DFT-r2SCAN gives a Ga atom (neighbours O at 1.82, 1.84 and 1.87 Å; H at 1.62 Å; nearest metal Ga at 3.06 Å; 1.62 Å from the defect) at an O vacancy holding two H (charge +2; as one H on metal and a hydroxyl; the missing O was bonded to 3 In and 1 Ga; nearest metals Ga at 1.9 Å, In at 2.3 Å, In at 2.4 Å, In at 2.6 Å and In at 3.5 Å) in a-InGaZnO4 (low density, 5.53 g/cc) (remark: not checked against measurements; a learned potential made the glass; includes a lasting rearrangement of the glass; without the cell's charged background, about 0.2 eV higher per unit of positive charge; with the core hole its sign may differ) a Ga 1s binding energy shift in the initial-state approximation, relative to the Ga mean in the pristine film of 0.49 eV and a change in the atom's initial-state Ga 1s binding energy on introducing the defect of 0.74 eV.